Simulation summary

HfGeO4 (I41/a), +1.2% biaxial strain in the (110) plane / r2SCAN meta-GGA / strong-absorption onset (α = 10 μm⁻¹) 5.289 eV / reflectance R at λ = 589 nm 12.51 % / refractive index n (λ = 589 nm) 2.095 / optical constant k at λ = 589 nm 0.000 / refractive index n (λ = 193 nm) 2.604 / optical constant k at λ = 193 nm 0.476
AuSn4 intermetallic (I41/a) / SCAN / average DOS within approximately ±0.2 eV of the Fermi level 0.477 states/eV per atom
Zr2Ir3CuSi4 (zirconium iridium copper silicide) (P-4m2), (001) plane strained biaxially by +2% / DFT (PBEsol) / average DOS within approximately ±0.2 eV of the Fermi level 0.461 states/eV per atom / avg. in-plane stress (+ = tension) 2.478 GPa
K3In2Br5 (potassium indium bromide) (I4/mmm) / r2SCAN meta-GGA / conduction-band effective mass 0.36 m_e
Mo2RuTe4 (molybdenum ruthenium telluride) (P-1) / HSE06 hybrid DFT / V/N 25.4 Å³/atom
Cd4SSe2Te (I-4m2) / PET-MAD-S 1.6 (machine-learned potential) / E_form -0.58 eV/atom
Ga5As2Bi3 (I-4m2) / PET-MAD-S 1.6 (machine-learned potential) (remark: without LO-TO splitting) / highest phonon wavenumber at q = 0 (without LO–TO splitting) 244 cm^-1
C9H6FNO3Se (P-1) / r2SCAN+D3(BJ) (remark: doubtful) / conduction-band effective mass 3.02 m_e
Sc2ZnAl intermetallic (P4/mmm) / GAM / V/N 19.0 Å³/atom
Mg4TeSeS10 (P-1), 1 GPa / PET-MAD-S 1.6 (machine-learned potential) / V/N 21.0 Å³/atom
MoPtTi intermetallic (Cmmm) / optB88-vdW / average DOS within approximately ±0.2 eV of the Fermi level 0.881 states/eV per atom
Mn4N (manganese nitride) (Pm-3m), (110) plane strained biaxially by +1.5% / DFT (PBEsol) (remark: doubtful) / density 7.570 g cm⁻³ / avg. NN distance r_NN 2.002 Å / minimum first-shell distance around Mn 1.851 Å / longest Mn bond length in the first coordination shell 2.648 Å / strain perpendicular to the (110) plane -0.861 % [observed: unstrained Mn4N (Pm-3m): density = 6.76 g/cm³ (X-ray)]
In3Te4 (indium telluride) (R-3m), under uniaxial strain of +3% in the [0001] direction / r2SCAN+D3(BJ) / average strain perpendicular to the loading direction -0.363 %
V4Al23 intermetallic (P63/mmc) / HSE12s / computed band-gap energy 0.00 eV
RuO4 (ruthenium oxide) (C2/c), 6 GPa / GW (G₀W₀@r2SCAN) / computed band-gap energy 3.96 eV
Cr5Al2CN2 (R-3m), on the lattice of Ti5Al2CN2 / DFT (PBEsol) / average DOS within approximately ±0.2 eV of the Fermi level 0.736 states/eV per atom / spin polarization near the Fermi level 12.13 % / largest local magnetic moment (spin contribution) 2.142 μB
Ag4Cd2Si2SeSTe6 (P1) / PBE0 / computed smallest direct gap 1.700 eV
Heusler DyPd2Pb / r2SCAN meta-GGA / average DOS within approximately ±0.2 eV of the Fermi level 2.178 states/eV per atom / Fermi-surface average of v_F 1.458 10⁵ m/s / spin polarization near the Fermi level -77.93 % / largest local magnetic moment (spin contribution) 4.689 μB
AgCrTeF2 (P4/mmm), spins 120° spiral / DFT-LDA (remark: doubtful) / magnetic energy difference ΔE vs. the FM-start calculation 60.70 meV per Cr atom
Ti4CuAl (P4/mmm) / optB88-vdW (remark: doubtful: it includes the strain energy of another functional's geometry) / E_form -0.19 eV/atom
Fe2Co4Si3Ge (Pmm2) / DFT (PBEsol) / V/N 11.7 Å³/atom
BeMg3S2Se2 (R3m) / M05 / computed band-gap energy 4.88 eV
YTlSeTe (P-6m2) / BEEF-vdW / computed band-gap energy 1.15 eV
MnCuCoAl (F-43m) / r2SCAN+rVV10 / computed band-gap energy 0.00 eV
Chevrel-phase NpMo6Se8 (R-3), +1.5% biaxial strain in the (0001) plane / DFT (PBEsol) / average DOS within approximately ±0.4 eV of the Fermi level 0.666 states/eV per atom / spin polarization near the Fermi level 58.40 % / largest local magnetic moment (spin contribution) 3.728 μB / strain energy E_s 3.474 meV per atom / avg. in-plane stress (+ = tension) 1.900 GPa
C18H10Cl2P2 (P21/c) / DFT-LDA / computed smallest direct gap 2.650 eV
Ca4Pd3PtZn2 (C2) / r2SCAN meta-GGA / V/N 21.1 Å³/atom
Hf3Zr3NiSb2 (hafnium zirconium nickel antimonide) (P-62m) / mBEEF / computed band-gap energy 0.00 eV
SrFeAl2 intermetallic (P21/m) / r2SCAN+rVV10 (remark: doubtful: it includes the strain energy of another functional's geometry) / E_form -0.08 eV/atom
ordered Mg0.25Hg0.75S (R3m), (0001) plane strained biaxially by +2.4% / BLYP+D3(BJ) / strain energy E_s 7.605 meV per atom / avg. in-plane stress (+ = tension) 1.963 GPa
KLiPb2S3 (potassium lithium lead sulfide) (Cm) / HSE06 hybrid DFT / conduction-band effective mass 0.64 m_e
AgCuZn4 intermetallic (C2/m) / mBEEF / average DOS within approximately ±0.2 eV of the Fermi level 0.199 states/eV per atom